Simulation summary

| Formula | Space group | Case | Method | Remark | Highest transition-state energy, with the substitutional dopant as the zero of energy [eV] |
|---|---|---|---|---|---|
| Ta | P4$_{2}$/mnm | $\mathrm{Cr_{i}}$ diffusion | RPBE on r2SCAN geometries | the same calculation in r2SCAN missed its lab check | 3.52 |
| Zr | P6$_{3}$/mmc | $\mathrm{Mn_{i}}$ diffusion | RPBE on r2SCAN geometries | the same calculation in r2SCAN missed its lab check | 1.11 |